DFT results

crystal	system	functional	remark	quadrupole coupling C_Q of ⁶⁷Zn [MHz]
InGaZnO₄ with an amorphous structure	Zn atom (bonded to 4 O at 1.93 to 2.07 Å), quenched structure 4, no defects	r2SCAN with semicore states	such values missed their lab check; a learned potential made the glass	17.4
amorphous In-Zn-O with In:Zn = 1:1	Zn atom (bonded to 4 O at 1.91 to 2.07 Å) (the lower in coupling of 2 such), quenched structure 4, no defects	r2SCAN with semicore states	such values missed their lab check; a learned potential made the glass; the sign means little, as η is near 1	-17.8
amorphous In-Ga-Zn-O (In:Ga:Zn = 1:3:6)	Zn atom (bonded to 4 O; 3.75 Å from the defect) at an O vacancy holding one H (charge -1; as H on metal; the missing O was bonded to 1 Ga and 3 Zn; nearest metals Zn at 1.4 Å, Zn at 1.4 Å, Zn at 1.6 Å, Zn at 3.4 Å and Zn at 3.4 Å)	HSE06 on r2SCAN geometries	such values missed their lab check; a learned potential made the glass; metals trap two of the electrons, and in HSE06 such forms are almost never as stable as charge +1	21.7
amorphous In-Ga-Zn-O (In:Ga:Zn = 1:1:4)	Zn atom (bonded to 4 O; 2.50 Å from the defect) at interstitial H (charge -1; as a hydroxyl; nearest metals Zn at 2.5 Å, Zn at 2.5 Å, Zn at 2.5 Å, Zn at 2.6 Å and Zn at 3.1 Å)	HSE06 on r2SCAN geometries	such values missed their lab check; a learned potential made the glass; metals trap two of the electrons, and in HSE06 such forms are almost never as stable as charge +1	-16.8